DFT results

Task: estimate the r2SCAN result for a Zn atom (bonded to 4 O; 3.21 Å from the defect) at interstitial H (charge -1; as H on metal; nearest metals Zn at 1.6 Å, Zn at 1.7 Å, Zn at 3.2 Å, Zn at 3.2 Å and Zn at 3.2 Å) in amorphous Ga-Zn-O with Ga:Zn = 1:5 (remark: not checked against measurements; a learned potential made the glass; usually not the lowest form at this charge; without the cell's charged background, about 0.2 eV higher per unit of positive charge; with the core hole its sign may differ).
Answer: initial-state Zn 1s core-level binding energy shift relative to the Zn average in the defect-free film -0.54 eV and Zn 1s binding energy shift in the initial-state approximation, relative to the same atom without the defect -0.06 eV

Task: estimate the rev-vdW-DF2 result for the Rh(211) surface with a 2,4-pentanedionate adlayer (1.07 nm² cell, acac: acetylacetonate).
Answer: work function at a coverage of 0.9 per nm² 4.74 eV, layer-averaged Bader charge of the adsorbates at a surface density of 0.9 nm⁻² -0.56 e, work function at a coverage of 1.9 per nm² 4.68 eV, layer-averaged Bader charge of the adsorbates at a surface density of 1.9 nm⁻² -0.56 e, work function at a coverage of 2.8 per nm² 3.62 eV and layer-averaged Bader charge of the adsorbates at a surface density of 2.8 nm⁻² -0.57 e

Task: estimate the rev-vdW-DF2//r2SCAN+rVV10 result for the removal of one surface atom as Ni(g) on initially clean Ni(100) after adsorption of 1.0 S atoms per nm² (0.96 nm² cell) (remark: not checked against measurements; an upper bound; its electronic state is in doubt).
Answer: removal energy of the most easily removed site found, with surface species providing any ligands 5.82 eV

Task: estimate the r2SCAN+rVV10 result for the reaction GeH2(g) + H* → GeH3* (insertion in a surface bond) at a surface Si atom on hydrogen-terminated Si(111) surface (1.15 nm² cell) (remark: not checked against measurements).
Answer: energy change on reactant adsorption (adsorbed minus separated) -0.94 eV and energy change on forming the product from the separated reactants -2.30 eV

Q: What does r2SCAN ΔSCF give for amorphous InGaZnO4 generated with a cooling rate of 270 K/ps (defect-free, quenched sample 2) (remark: such values missed their lab check; a learned potential made the glass)?
A: The change in the average core-level separation Eb(O 1s) − Eb(In 3d) compared with the In2O3 crystal is 0.19 eV, the offset of the mean oxygen 1s minus gallium 2p binding-energy difference from the crystalline beta-Ga2O3 value is -0.40 eV and the change in the average core-level separation Eb(O 1s) − Eb(Zn 2p) compared with the ZnO crystal is -0.38 eV.

Q: What does r2SCAN+rVV10 give for strontium-doped tetragonal Hf0.75Zr0.25O2 (space group P42/nmc) with Sr on 3.12% of its cation sites and compensating vacancies on 1.56% of its O sites (stress-free, one quasi-random Hf23Zr8SrO63 cell) (remark: not checked against measurements; the tetragonal cell is distorted, and is tetragonal only on average)?
A: The calculated bandgap energy (counting any defect levels) is 4.5 eV.

Task: estimate the transition-state theory on HSE06-D3(BJ)//r2SCAN+rVV10 result for W(CO)6 adsorbed on a full inhibitor layer of (dimethylamino)trimethylsilane (bound by SiMe3(NMe2) + H* → SiC3H9* + C2H7N; 2.7 per nm²) on amorphous Al2O3 with 7.2 OH per nm² (1.11 nm² cell) (remark: not checked against measurements; one patch of a glass that a learned potential made; the slab has a lower form; with estimated vibrations).
Answer: kB T² d ln k_des/dT for molecular desorption at 250 °C 0.62 eV, log10 of the first-order rate constant for molecular desorption in s⁻¹ at 150 °C 9.1, log10 of the first-order rate constant for molecular desorption in s⁻¹ at 250 °C 10.6 and log10 of the first-order rate constant for molecular desorption in s⁻¹ at 350 °C 11.5

Task: estimate the HSE06 on r2SCAN+rVV10 geometries result for the 180° domain wall parallel to (11-20) in AlN (wurtzite, P6_3mc) (the armchair inversion boundary, at -1% biaxial strain across the polar axis) (remark: not checked against measurements).
Answer: domain wall formation energy per unit area 304.2 mJ/m² and activation energy per unit area for moving the entire domain wall one step 333.9 mJ/m²

Q: What does PBEsol on HSE06 geometries give for the Hf_i defect in monoclinic HfO2 (P21/c, monoclinic) (charge +1, spin 1/2, about C1 symmetry, nucleus: O with 4 Hf at 2.11 to 2.23 Å, 2.14 Å from the atom with the most spin)?
A: The isotropic part of the ¹⁷O hyperfine tensor is 1.06 MHz, the ¹⁷O anisotropic hfi parameter (A∥ − a)/2 is -3.92 MHz, the e²qQ/h for ¹⁷O is 1.23 MHz and the ∫(ρ↑ − ρ↓) dV over the atom's Voronoi cell is 0.051 electrons.

Task: estimate the HSE06 result for an O atom (bonded to 2 Si at 1.61 to 1.62 Å with an angle of 147°; 6.0 Å into the amorphous SiO2 from the interface) in a stack of SiO2/4H-SiC(1-100) interface (remark: one small model of the interface).
Answer: ground-state O partial charge from intrinsic atomic orbitals -0.93 e

Q: What does LC-ωPBE-D3(BJ)/SMD//B3LYP-D4 give for the aqueous reaction HF + [SiF3(OB(OH)3)]⁻ → SiF4 + [B(OH)4]⁻ (undissociated molecules at 1 mol/L in pure water, no explicit solvent) (remark: ωB97M-V favors borates' fluorination far too much, to judge by measurements; the continuum hydrates HF too weakly; continuum solvation is poor at so high a charge)?
A: The change in Gibbs energy on reaction at 25 °C is 17.3 kJ/mol.

Task: estimate the ωB97X-D3(BJ) result for the gas-phase reaction MoO2Br2 + SiH(NH2)3 → MoH(O)(OSi(NH2)3)Br2 (second reactant: a molecular model of a hydride on nitride; surface modeled: silicon nitride).
Answer: Hirshfeld partial charge on the Mo atom of the first reactant 0.83 e, second reactant's reacting Si–H bond length 1.49 angstrom, Mayer bond order of the reacting Si-H bond in the second reactant 0.95 and Hirshfeld charge on Si in the second reactant 0.42 e

Task: estimate the RPBE on rescaled rev-vdW-DF2 geometries result for Mo in place of one Al atom 4.9 Å below the Al/Sc-terminated Al3Sc(111) surface (remark: the same calculation in rev-vdW-DF2 missed its lab check on pure metals).
Answer: formation energy of substitutional Mo on the Al site (referenced to the elemental solids) 0.97 eV

Q: What does ωB97X-D3(BJ) give for gaseous InH2(OiPr)⁻ (doublet, anion of: dihydrido(isopropoxo)indium)?
A: The Hirshfeld fragment spin of the propan-2-olato ligand is 0.09.

Task: estimate the optB88-vdW//rev-vdW-DF2 result for SiBr3N(CH3)2* → N(CH3)2* + SiBr3* on the Si-terminated TiSi(210) surface (b < c < a) (remark: not checked against measurements).
Answer: surface reaction energy ΔE, each adsorbate in its own cell -1.13 eV

Q: What does r2SCAN+rVV10//rev-vdW-DF2 give for the reaction Ir(CH2CHCH2)(CO)3* + O* → Ir(CH2CHCH2)(CO)2* + CO2* on the Ir(111) surface (remark: the same calculation in rev-vdW-DF2 missed its lab check; a bond is so stretched that an adsorbate may be little more than its pieces; a ligand is bound by another atom than usual; a lower path, on which other bonds change too, may exist; only an estimate, as no saddle converged; further bonds break past the saddle)?
A: The activation energy Ea (reference: reactants adsorbed separately) is 1.19 eV.